Computed values

With PBEsol on HSE06 geometries, we obtain for the tellurium–vacancy complex (Te_As–Vac_Ga) in zinc blende gallium arsenide in F4̄3m (charge -1, spin 1/2, about Cs symmetry, nucleus: As with 4 Ga at 2.45 to 2.48 Å, 4.06 Å from the atom with the most spin, mean of 2 alike) (remark: sensitive to the k-mesh) a quadrupole coupling eQVzz/h of ⁷⁵As of 8.24 MHz and a net spin on the atom (in its Voronoi cell) of 0.042 electrons.